Simulation summary

[PBEsol] HfZrPbSiO8 (I-4m2): CBM effective mass = 0.68 m_e
[rev-vdW-DF2] PtS2 (P-3m1), nanosheet, 2-layer-thick film: CBM effective mass = 0.38 m_e
[vdW-DF-cx] BiBr3 (P-31m), nanosheet, 2-layer-thick film: CBM effective mass = 0.47 m_e
[PBEsol] In3Ga3SbP5 (P31m): CBM effective mass = 0.07 m_e
[r2SCAN] Cs3KNa4Se4 (P-43m): CBM effective mass = 0.32 m_e
[PBE] Cs2LiGaCl6 (R-3m): CBM effective mass = 0.80 m_e
[PBE+D3(BJ)] GeCrTe3 (R-3), sheet, 2 layers (remark: doubtful: the gap is so narrow that the bands may be inverted): CBM effective mass = 0.67 m_e
[rev-vdW-DF2] HfZrS3Se (Pm) (remark: doubtful): CBM effective mass = 0.53 m_e
[LDA] Bi2Te3 (R-3m), nanosheet, 1L: CBM effective mass = 0.09 m_e
[r2SCAN] Si6Sn5Ge (Cm): CBM effective mass = 0.26 m_e
[PBE] GaAl5AsP5 (Pmm2): CBM effective mass = 0.32 m_e
[PBEsol] Li2TiMoO6 (R3) (remark: doubtful): CBM effective mass = 1.39 m_e
[PBE+rVV10L] Sc4AlInN6 (Cmmm) (remark: doubtful): CBM effective mass = 0.26 m_e
[LDA] thorite (ThSiO4): CBM effective mass = 1.16 m_e
[PBEsol+D3(BJ)] H2CdO2 (P-3m1), nanosheet, 2-layer-thick film: CBM effective mass = 0.31 m_e
[PBE+D3(BJ)] GaS (P-6m2), nanosheet, 1L: CBM effective mass = 0.53 m_e
[rSCAN] K2PdBrCl3 (Amm2): CBM effective mass = 0.90 m_e
[r2SCAN] ZrNCl (R-3m), nanosheet, 2-layer-thick film: CBM effective mass = 0.54 m_e
[PBEsol] Mg2SnSiN4 (P2_1): CBM effective mass = 0.28 m_e
[PBE] MgCdS2 (P3m1): CBM effective mass = 0.20 m_e
[PBEsol] Ca2OsH6 (Fm-3m): CBM effective mass = 0.69 m_e
[AM05] Li2NbBiO6 (R-3): CBM effective mass = 0.76 m_e
[r2SCAN+D3(BJ)] HfPtS2Se2 (Pm), nanosheet, 2-layer-thick film: CBM effective mass = 0.44 m_e
[PBE+D3(BJ)] Mg2ZnCl6 (C2/m): CBM effective mass = 0.52 m_e